Calculated properties

According to ωB97M-V/C-PCM//B3LYP-D4, peroxyacetic acid/HF oxidation of the Si-Si bond in the silicon cluster model SiH(OH)2-SiH3, in water (multi-step oxidation pathway, 3 extra explicit waters, 1 mol L⁻¹ pre-associated etchant) (remark: this method missed its lab check; the change with temperature is unreliable) has a log10 of the Eyring rate per bond in s⁻¹ (80 °C, 1 mol/L of preassociated etchant) of 1.1. At the r2SCAN meta-GGA level, zirconium-site calcium paired with oxygen-site chlorine in monoclinic ZrO2 in No. 14 (ground-state structure at each charge state q) (remark: not checked against measurements) shows a lowest principal value of the elastic dipole (positive if it expands the crystal) (charge -1, Fermi level at the valence band top) of 3.6 eV, a middle principal value of the elastic dipole (positive if it expands the crystal) (charge -1, Fermi level at the valence band top) of 14.9 eV and a highest principal value of the elastic dipole (positive if it expands the crystal) (charge -1, Fermi level at the valence band top) of 30.1 eV. At the PBE0-D3(BJ)/SMD//B3LYP-D4 level, the wet-etch step in which aqueous F⁻ breaks the Si-Br bond of Si(SiH3)3-Br (a model cluster for silicon previously etched with a halogen) (4 additional explicit water molecules, 1 M etchant, associative mechanism) (remark: this method missed its lab check; the change with temperature is unreliable; rough, as its top isn't a saddle) shows a log10 of the Eyring rate per bond in s⁻¹ (80 °C, 1 mol/L of etchant) of 6.8. At the r2SCAN meta-GGA level, vacancy-mediated gold diffusion in Nb4N3 in No. 139 (on the Nb sublattice, in a pair with one Nb vacancy) shows a Bader charge of Au (in the lowest state) of -0.48 e, a magnetic moment of Au (in the lowest state) of 0 μB, a relaxation volume (in the lowest state) of 2.2 Å³, a shortest Au-N distance (in the lowest state) of 2.54 Å and a shortest Au-Nb distance (in the lowest state) of 2.65 Å. According to HSE06 hybrid DFT, nitrogen on the oxygen site near the interface of a-HfO2 on a-InGaZn4O7 (1.9 Å deep in the a-InGaZn4O7 layer measured from interface 2, bonded to 1 Ga, 1 In and 2 Zn) (remark: one site in one model; a metastable level; the glass itself may hold the carrier; a nearby site is lower; a lower state of another sort isn't counted; includes a wider rearrangement of the stack; not converged with the cell's size; this method missed its lab check) has a transition level above valence band of amorphous InGaZn4O7 (+5/+4) of 2.15 eV, a transition level below conduction band of amorphous InGaZn4O7 (+5/+4) of 0.32 eV, a transition level above valence band of amorphous HfO2 (+5/+4) of 2.17 eV, a transition level below conduction band of amorphous HfO2 (+5/+4) of 3.38 eV, a transition level above valence band of amorphous InGaZn4O7 (+4/+3) of 1.84 eV and a transition level below conduction band of amorphous InGaZn4O7 (+4/+3) of 0.63 eV. At the LC-ωPBE-D3(BJ)/SMD//B3LYP-D4 with no outer waters and a literature proton hydration energy level, the reaction [Pt(CH3N5)(OH)(H2O)2]⁺(aq) ⇌ [Pt(CH2N5)(OH)(H2O)2](aq) + H⁺(aq) (ligand, in any protonation state: 5-aminotetrazolate) (remark: the same calculation in ωB97M-V/SMD missed its lab check; the method's mean absolute error on like measurements is 4.1 log units) shows a pKa at 25 °C of 5.6. At the rev-vdW-DF2//r2SCAN+rVV10 level, the reaction Zr(tfac)* + Htfac(g) → Zr(tfac)2* + H* (on O) (tfac = trifluoroacetylacetonate) at a top Zr atom (originally bonded to 6 O) on m-ZrO2(-111), clean surface (cell area 1.33 nm²) (remark: not checked against measurements; a state may be metastable) shows a reaction energy of the ligand's uptake of -1.88 eV. According to rev-vdW-DF2, the H in-diffusion saddle point for the Al termination of Al3Ta(110) (H coverage 1.4 atoms/nm², between the most stable subsurface sites at depths of up to 2.15 Å and 2.15–5 Å) has a vibrational frequency of H in the fixed host (lower of two modes across the path) of 1304 cm⁻¹ and a vibrational frequency of H in the fixed host (higher of two modes across the path) of 1483 cm⁻¹. According to r2SCAN ΔSCF on r2SCAN+rVV10 geometries, a surface As atom (bonded to 3 Ga, and to Al of the adsorbate; 0.1 Å below the adsorbate-free surface's top heavy atom; one of 2 alike) beside the adsorbed product of the step AlMe3 → AlMe2* + Me* on bare GaAs(110) surface (surface concentration Γ = 0.74 nm⁻²) (remark: its lab check passed, but had no case like this; the product may have lower forms) has a core-level As 3d5/2 binding-energy shift (relative to the substrate's own line) of -0.08 eV, an initial-state part of the As 3d5/2 shift (relative to the substrate's own line) of -0.26 eV and a final-state (screening) part of the As 3d5/2 shift (relative to the substrate's own line) of 0.18 eV. According to HSE06 on r2SCAN geometries, an O atom (bonded to 1 In, 1 Ga and 2 Zn; to 1 In, 1 Ga and 1 Zn without the defect; 3.83 Å from the defect) at an O vacancy (charge +2; the missing O was bonded to 2 Ga and 1 Zn; nearest metals Ga at 1.4 Å, Zn at 2.2 Å, Ga at 2.5 Å, Zn at 2.7 Å and Zn at 2.8 Å) in amorphous InGaZnO_x (In/Ga/Zn molar ratio 2/1/3) (remark: such values missed their lab check; a learned potential made the glass; includes a lasting rearrangement of the glass; the sign means little, as η is near 1) has a quadrupole coupling C_Q of ¹⁷O of 3.29 MHz. At the TASK on r2SCAN geometries level, AlAs (F-43m) with Se on 3.12% of the As sites (6.8×10²⁰ cm⁻³) (periodic array of neutral dopants, at the undoped r2SCAN lattice, no spin-orbit coupling) (remark: the same calculation in HSE06 missed its lab check) shows a Fermi level above the valence band edge of 2.770 eV, an optical effective mass of the electrons of 0.385 m_e and a unscreened plasma energy of 1.56 eV. At the HSE06 at r2SCAN's lattice level, a native carbon interstitial paired with a native carbon interstitial in 4H-SiC (4H polytype, charge +1, Cs symmetry, local vibrational mode: the 3rd highest of 4, shared by the defect's C and C) shows a harmonic wavenumber of 1238 cm-1. At the r2SCAN+rVV10 level, interstitial As in Mg3CdTe4 in P-43m (an ordered alloy) (remark: the guest may have taken a host atom's site) shows a Bader charge of the As atom (defect charge +3) of 0.30 e. According to r2SCAN meta-GGA, an O atom (bonded to 3 In and 1 Zn; to 3 In without the defect; 3.82 Å from the defect) at interstitial H (charge +1; as a hydroxyl; nearest metals Zn at 2.4 Å, In at 2.6 Å, Zn at 2.8 Å, Ga at 3.2 Å and Ga at 3.4 Å) in amorphous InGaZnO_x (In/Ga/Zn molar ratio 3/2/1) (remark: such values missed their lab check; a learned potential made the glass) has a quadrupole coupling C_Q of ¹⁷O of -3.46 MHz and a field-gradient asymmetry η of 0.11. According to r2SCAN+rVV10, the band of the O-H stretch of weakly hydrogen-bonded OH bonded to Si (the higher in wavenumber of 2 such; 2 modes per cell) at the reacting site before the step Hf-O-H* + ZrCl4 → Hf-O-ZrCl3* + HCl (earlier: HfCl4 binds at O-H and loses Cl as HCl, then H2O replaces the grafted group's Cl with OH, releasing HCl (three times)) on α-cristobalite SiO2(101) with a single-silanol density of 4.9 nm⁻² (simulation cell of 1.6 nm²) has a mean length of the stretching bonds of 0.965 Å, a Cartesian force constant between the bond's two atoms (along the bond) of 48.7 eV/Å² and a hydrogen-bond length from H to O of 2.52 Å. According to r2SCAN meta-GGA, an O atom (bonded to 2 In and 1 Ga; 3.43 Å from the defect) at an O vacancy (charge +2; the missing O was bonded to 3 Ga; nearest metals Ga at 2.2 Å, Ga at 2.5 Å, Ga at 2.6 Å, Ga at 2.8 Å and Ga at 3.1 Å) in a-In-Ga-O (cation ratio In:Ga = 2:1) (remark: not checked against measurements; a learned potential made the glass; the structure isn't a minimum in HSE06; without the cell's charged background, about 0.2 eV higher per unit of positive charge; with the core hole its sign may differ) has an initial-state O 1s binding-energy shift (relative to its element's mean in the defect-free film) of -0.08 eV and an initial-state O 1s binding-energy shift (relative to the same atom without the defect) of 0.17 eV. According to r2SCAN-D4/SMD//B3LYP-D4, F⁻-induced cleavage of the Si-C bond of SiF3-CH2OH in water (cluster model of an as-deposited or plasma-treated low-k film) (3 additional explicit water molecules, 1 M etchant, associative mechanism) (remark: this method missed its lab check; no saddle was found, so a constrained structure stands in for it) has a Gibbs energy of the first transition state relative to the separated reactants (Si-F forms, 25 °C) of 20.1 kJ/mol. According to HSE06-D3(BJ)//r2SCAN+rVV10, the reaction N-H* + AlH3(NEtMe2) → N-AlH2(NEtMe2)* + H2 (first ligand exchange) on AlN (10-10) facet with one Al–NH2 bond per top Al and one N–H bond per top N (simulation cell of area 0.93 nm²) (remark: r2SCAN+rVV10 missed its lab check on barriers; a higher saddle may lie on the way) has an activation barrier (from the adsorbed state) of 0.91 eV, a transition-state energy (relative to the separated reactants) of -0.22 eV and a reverse barrier (from the adsorbed products) of 0.88 eV. According to RPBE//r2SCAN+rVV10, the reaction O(surface) + Br2(g) → 2 Br(surface) + 1/2 O2(g) on SrTiO3(001) (tetragonal, SrO-terminated), starting from the bare surface, with 0.8 O per square nanometre exchanged for 2 Br apiece (cell area 1.21 nm²) (remark: not checked against measurements) has a mean reaction energy (from zero up to this coverage) of -2.16 eV. At the HSE06 hybrid DFT level, an iron interstitial defect in wurtzite GaN (q = +1, 3 unpaired spins) shows an on-site force constant of Fe (softest direction) of 10.6 eV/Å², an on-site force constant of Fe (intermediate direction) of 15.0 eV/Å² and an on-site force constant of Fe (stiffest direction) of 15.0 eV/Å². At the HSE06 on r2SCAN geometries level, an O atom (bonded to 1 In and 2 Ga; 3.76 Å from the defect) at interstitial H (charge -1; as a hydroxyl; nearest metals Zn at 2.2 Å, In at 2.4 Å, In at 2.6 Å, In at 2.8 Å and Ga at 3.3 Å) in amorphous InGaZnO_x (In/Ga/Zn molar ratio 2/3/1) (remark: such values missed their lab check; a learned potential made the glass; metals trap two of the electrons, and in HSE06 such forms are almost never as stable as charge +1) shows a quadrupole coupling C_Q of ¹⁷O of 5.29 MHz. At the PBE0-D3(BJ) on r2SCAN+rVV10 geometries level, the reaction Si-C + HCl → Si-Cl + H-C of one molecule with one Si-C bond in Si46N32C26H28 model of a-SiCN:H at 21 at% H (mean of representative bonds, n = 2) (remark: the same calculation in r2SCAN+rVV10 missed its lab check on reaction energies; the glass is a bond-switching model; this glass's gap and easiest reactions may be those of defects; many such bonds gave no path) shows a reaction energy (from the free gas and the empty glass, negative if favourable) of -0.72 eV. At the HSE06 on r2SCAN geometries level, an O atom (of a hydroxyl; neighbours Ga at 1.96 Å (which has 5 O), Ga at 1.97 Å (5 O); H at 0.974 Å; 0.97 Å from the defect) at interstitial H (charge -1; as a hydroxyl; nearest metals Ga at 2.4 Å, Ga at 2.5 Å, Ga at 2.5 Å, Ga at 2.7 Å and Ga at 2.9 Å) in a-Ga-Zn-O (cation ratio Ga:Zn = 5:1) (remark: such values missed their lab check; a learned potential made the glass; metals trap two of the electrons; includes a lasting rearrangement of the glass) shows a quadrupole coupling C_Q of ¹⁷O of -6.43 MHz and a field-gradient asymmetry η of 0.83. At the r2SCAN on r2SCAN+rVV10 geometries level, a C atom (in C4H10Ga; bonded to 3 H and C; 2.2 Å above the adsorbate-free surface's top heavy atom) of the adsorbed product of the step GaEt3 → GaEt2* + Et* on pristine (-111) facet of m-HfO2 (surface concentration Γ = 0.76 nm⁻²) (remark: the product may have lower forms) shows a Bader charge of C (ground state) of 0.05 e, a Bader charge of C (with the core hole, counting its charge) of -1.07 e and an adsorbate's gain of Bader electrons with the core hole (which overstates the charge transfer) of 0.13. At the harmonic transition-state theory on rev-vdW-DF2 level, the elementary step CH3CH2I* → CH3CHI* + H* on CO-covered Mo(110) with 10.7 preadsorbed CO per nm² (A = 1.12 nm²) (remark: this method missed its lab check on clean surfaces' barriers; the layer rearranges into a higher form than its reference, and a lower one may exist; an adsorbed state may be short-lived) shows a log10 of the backward rate constant in s⁻¹ (300 °C, per site at unit coverages) of 8.1. At the r2SCAN+rVV10 level, Pca2₁ ZrO2 with 3.12% Zn on cation sites, compensated by vacancies on 1.56% of O sites ((111) film, equibiaxial strain 0%, one SQS realization (Zr31ZnO63), lowest unconstrained path found for polarization switching in 32 f.u.) shows a volume per cation site (at the transition state) of 33.86 Å³ and a theoretical band gap (at the transition state) of 4.3 eV. At the r2SCAN with a full core hole level, an O atom (neighbours Ga at 1.87 Å (which has 4 O), Zn at 1.88 Å (3 O), In at 2.07 Å (5 O); 3.83 Å from the defect) at an O vacancy (charge 0; the missing O was bonded to 2 In, 1 Ga and 1 Zn; nearest metals In at 1.8 Å, Zn at 1.9 Å, In at 2.3 Å, Zn at 3.2 Å and Ga at 3.2 Å) in amorphous InGaZnO_x (In/Ga/Zn molar ratio 1/3/2) (convolved with a 1 eV broadening function, energies calibrated on the observed peak of ZnO) (remark: such values missed their lab check; a learned potential made the glass; includes a lasting rearrangement of the glass) shows an onset of the O K-edge absorption (where the cross-section reaches 0.25 Mb) of 531.94 eV, a centroid of the O K-edge absorption (over 528 to 548 eV) of 538.90 eV, a peak energy of the O K-edge absorption (1st of 2 peaks) of 533.6 eV and a peak energy of the O K-edge absorption (2nd of 2 peaks) of 537.6 eV. At the G0W0@ωB97X-D3(BJ)//ωB97X-D3(BJ) level, gaseous SnCl2(OH) (name: dichloro(hydroxo)tin) (remark: not checked against measurements) shows a binding energy of occupied level 13 (counted from the highest, with levels of like energy grouped) of 15.8 eV, a binding energy of occupied level 14 (counted from the highest, with levels of like energy grouped) of 17.6 eV, a binding energy of occupied level 15 (counted from the highest, with levels of like energy grouped) of 17.8 eV, a binding energy of occupied level 16 (counted from the highest, with levels of like energy grouped) of 25.0 eV, a binding energy of occupied level 17 (counted from the highest, with levels of like energy grouped) of 25.3 eV and a binding energy of occupied level 18 (counted from the highest, with levels of like energy grouped) of 30.8 eV. According to RPBE on rescaled PBEsol geometries, a free-standing 0.52 nm thick (100) film of Ni in Fm-3m (3 atomic layers, 300 K, current along [011]) (remark: not checked against measurements) has a ballistic conductance per width (Fermi level shifted by -0.2 eV) of 11.1 G₀/nm, a ballistic conductance per width (Fermi level shifted by -0.1 eV) of 10.9 G₀/nm, a ballistic conductance per width (Fermi level shifted by +0.1 eV) of 11.0 G₀/nm and a ballistic conductance per width (Fermi level shifted by +0.2 eV) of 9.59 G₀/nm. According to DD-PBE0 on HSE06 geometries, indium-site tungsten in InGaZnO4 in No. 10 (Ga and Zn ordered in rows, charge +1, spin 1, on the In site with 6 O at a mean 2.19 Å, about C2h symmetry, nucleus: W with 6 O at 2.02 to 2.13 Å, part of the defect and with the most spin) (remark: transition-metal guests' couplings missed their lab check; sensitive to the k-mesh; rough, as it's sensitive to the k-mesh; the orbital term is left out, and may be large; the isotropic part lacks core polarization) has an axial ¹⁸³W hyperfine coupling b (A∥ = a + 2b) of 16.8 MHz. According to harmonic transition-state theory on r2SCAN+rVV10//rev-vdW-DF2, the reaction AlH3(N(CH3)3)* → AlH2(N(CH3)3)* + H* on Al/Rh-terminated RhAl(110) precovered with 15.8 Rh per nm² (A = 1.01 nm²) (remark: the same calculation in rev-vdW-DF2 missed its lab check on clean surfaces' barriers; may be too fast, as any rise to the separated fragments isn't counted) has a log10 of the reaction probability per collision from the gas (300 °C) of 0.0. According to CCSD(T)//ωB97X-D3(BJ), the gas-phase dissociative ionization e⁻ + InF3(SMe2) → InF2(SMe2) + F⁺ + 2 e⁻ (remark: not checked against measurements) has a thermochemical threshold energy at 0 K of 22.11 eV.